DD-PBE0 on HSE06 geometries predicts that the Zr–vacancy complex (Zr_{In}–V_{In}) in cubic In2O3 (net charge -1, electron spin 1/2, host In sites with 6 bonds to O averaging 2.18 Å and 6 averaging 2.19 Å, symmetry close to C1) (remark: this charge is never the stable one) has a combined contribution of all indium atoms to the net spin magnetisation of -0.02 electrons, a combined contribution of all oxygen atoms to the net spin magnetisation of 1.02 electrons and a combined contribution of all zirconium atoms to the net spin magnetisation of 0.00 electrons.
DFT (r2SCAN) gives cubic ZrC (Fm-3m) (shear plane (110), shear direction [1-10], remaining stresses zero) (remark: past the first instability in r2SCAN) a volumetric strain at a shear strain of 14% of 2.7 %, a volumetric strain at a shear strain of 17.5% of 4.1 %, a volumetric strain at a shear strain of 21% of 5.9 %, a volumetric strain at a shear strain of 24.5% of 7.8 %, a volumetric strain at a shear strain of 28% of 9.7 % and a volumetric strain at a shear strain of 31.5% of 11.9 %.
r2SCAN+rVV10 predicts that an M-phase (P21/c) ZrO2 (-111) film with 6 layers of metal ions and vacuum on both sides (1 Zr of the second cation layer replaced by Zn, with 1 O vacancy, per 44 Å² cell, no adsorbates) (remark: not checked against measurements) has an average ECN of Zn of 5.1, an average bond length d_avg at the Zn site of 2.094 Å, an average Bader charge on the zinc atoms of 1.38 e, a minimum Zn–oxygen vacancy separation of 2.17 Å and a mean bond-vector change far from the dopant atoms of 0.07 Å.
RPBE//rev-vdW-DF2 gives Si2H6(a) → SiH3SiH2(a) + H(a) on Si-terminated t-MoSi2(112) predosed to a coverage of 16.9 F atoms/nm² (supercell area of 1.24 nm²) (remark: the layer has a lower arrangement that the search missed; the surface itself rearranges; the layer rearranges into a higher form than its reference, and a lower one may exist; may include a further rebuilding of the surface) a saddle-point energy with respect to the gaseous reactant of 2.05 eV and a ΔΔE_TS (covered − clean, each vs. gas phase) of 1.38 eV.
harmonic transition-state theory on r2SCAN+rVV10//rev-vdW-DF2 predicts that the reaction MoCp(CO)2(NO)* → Mo(CO)2(NO)* + (Cp)* on Mo(321) precovered with 10.8 H per nm² (supercell area of 1.67 nm²) (remark: the same calculation in rev-vdW-DF2 missed its lab check on clean surfaces' barriers; an adsorbed state may be short-lived; the barrier may be far too high, as the path may not begin at the reactant's lowest pose; only an estimate, as no saddle converged; may be too fast, as any rise to the separated fragments isn't counted) has a base-10 logarithm of the forward reaction rate constant in s⁻¹ at 200 °C of -15.7, a base-10 logarithm of the forward reaction rate constant in s⁻¹ at 300 °C of -10.6 and a base-10 logarithm of the forward reaction rate constant in s⁻¹ at 400 °C of -7.0.
rev-vdW-DF2 predicts that an ordered monolayer of the sulfonic acid C8H18O3S (R-SO3H → RSO3* + ½ H2, R = octyl) on clean RuAl(110) (Γ = 3.99 molecules nm⁻², 1/cell) (remark: this kind of calculation missed its lab check; r2SCAN+rVV10's magnetism here may be an artefact; such changes were mostly too negative) has a work function difference (coated minus uncoated) of -0.67 eV.
rev-vdW-DF2 predicts that NiCl2 on CH3-covered, Si-terminated NiSi2(111) (CH3 coverage 5.2 nm⁻²) (supercell area of 1.15 nm²) (remark: this method missed its lab check on clean surfaces; an adsorbed state may be short-lived; it may split as it lands) has a chemisorption or physisorption energy (negative if bound) of -3.00 eV and a ΔΔE_ads vs. clean surface (positive = weaker binding) of 0.18 eV.
DFT-PBEsol predicts that the band of the bend of OH bonded to Si (the higher in wavenumber of 2 such; one mode per cell) at the reacting site after the step O-HfBr3* + H2O → O-HfBr2(OH)* + HBr (earlier: HfBr4 binds at O-H and loses Br as HBr) on low-cristobalite SiO2(101) (single-silanol coverage: 4.9 nm⁻²) (1.6 nm² surface cell) (remark: not checked against measurements; the product may have lower forms) has a per-cell infrared absorption intensity for light polarized normal to the surface of 80 km/mol.